DFT results

[DFT-PBEsol] CuCrHfSe4 in P2/m: computed band gap = 0.0 eV
[RPBE] GaInAsBi in P3m1, No. 156: computed band gap = 0.0 eV